DFT results

When a vacancy on the C site near the interface of SiO$_{2}$ on the polar faces of 4H-polytype SiC, model 3 (SiO$_{2}$/4H-SiC(000$\bar{1}$) (C face) interface 2, site in the 4H-SiC 3.2 Å from the interface, 4 Si neighbours) is calculated with r²SCAN (remark: one site in one model; a metastable level in HSE06; a nearby site is lower; a lower state of another sort isn't counted; the same calculation in HSE06 missed its lab check), the (+2/+1) charge transition level above the VBM of 4H-SiC is 0.88 eV.